First-principles data

r2SCAN meta-GGA run on Fe₃Ni₁₂Zn (space group P4/mmm) finished: mean atomic volume = 11 A^3/atom
r2SCAN meta-GGA run on CdSnGeAsP (space group P1) finished: ρ = 5.22 g/cm^3, energy relative to competing phases = 45 meV/atom, cohesive energy Ec = 3.00 eV per atom
r²SCAN, for the best-conducting or the mean polarisation run on MnP-type platinum silicide (remark: above a zero of ε1 at 1.29 eV that is too damped to count) finished: lowest plasmon energy for the most conductive or the average polarisation = 20.63 eV
r²SCAN+U run on MgNi₄O₈ (space group R3̄m), temperature: 300, grain: 1 (remark: without scattering by spins) finished: largest eigenvalue of κ_lat (r2SCAN+U, phonon BTE, T = 300 K) = 44.37 W m⁻¹ K⁻¹, average lattice thermal conductivity of the isotopically pure crystal at 300 K (BTE, r2SCAN+U) = 34.13 W m⁻¹ K⁻¹, BTE-calculated LTC along the a axis at 300 K using r2SCAN+U = 44.37 W m⁻¹ K⁻¹, lattice contribution to the thermal conductivity along b at 300 K (Peierls–Boltzmann equation, r2SCAN with a Hubbard U correction) = 44.37 W m⁻¹ K⁻¹, κL along c at 300 K (r2SCAN+U, phonon BTE) = 9.66 W m⁻¹ K⁻¹
HSEsol run on Zn₃Al₂Te₆ (space group C2) finished: mean atomic volume = 29 A^3/atom
AMSET without the carriers' screening of phonons (r²SCAN's bands fitted to HSE06's, with spin-orbit coupling) run on AlTe (aluminum monotelluride) (space group P6₃/mmc) finished: Seebeck coefficient calculated with AMSET at 600 K and a hole concentration of 10¹⁹ cm⁻³ = 294 uV/K, 1/τ_POP (holes, pure crystal, 600 K) = 58.5 per ps
r2SCAN meta-GGA run on (112̄2)-oriented Zr₃N surface (space group P6₃22) finished: workfunction = 3.1 eV
DFT (PBEsol) run on Y₆BeSe₅ (space group C2/m) finished: intrinsic resistivity at 300 K = 34 uOhm cm